DFT results

reaction Rh(EtCp)(cod)* + O* → Rh(cod)* + cyclo[C(CH2CH3)(O)CHCHCHCH]* on Rh(111) precovered with 7.6 O per nm², 1.57 nm² cell, cod: 1,5-cyclooctadiene
functional: RPBE//rev-vdW-DF2
remark: includes a transfer of charge that depends on the cell, and is probably overstated; the layer has a lower arrangement that the search missed; the barrier may be too high, as the path starts above the reactants' lowest state; the layer rearranges into a higher form than its reference, and a lower one may exist; the search may have missed a lower arrangement of the layer; the barrier may be too low, as DFT didn't follow the whole path; a lower path may have been missed; DFT didn't follow the whole path
energy barrier measured from the isolated adsorbed reactants: 2.32 eV

the reaction CH2C(O)CHC(CH)O* + O* → CHC(O)CHC(CH)O* + OH* on Ir(100)
functional: r2SCAN+rVV10//rev-vdW-DF2
remark: the same calculation in rev-vdW-DF2 missed its lab check
energy barrier measured from the isolated adsorbed reactants: 1.25 eV

reaction Pt(CH3)3(Cp)* + O* → Pt(CH2)(CH3)2(Cp)* + OH* on Pt(111)
functional: RPBE//rev-vdW-DF2
energy barrier measured from the isolated adsorbed reactants: 1.06 eV

reaction MoCp(CO)2(NO)* + O* → Mo(CO)2(NO)* + cyclo[CH(O)CHCHCHCH]* on Mo(110) precovered with 11.4 O per nm², 1.75 nm² cell
functional: rev-vdW-DF2
remark: this method missed its lab check on clean surfaces' barriers; the layer rearranges into a higher form than its reference, and a lower one may exist; the layer rearranges into a lower form than its reference; the layer has a lower arrangement that the search missed; the path's real top is probably higher; only an estimate, as no saddle converged
energy barrier measured from the isolated adsorbed reactants: 4.19 eV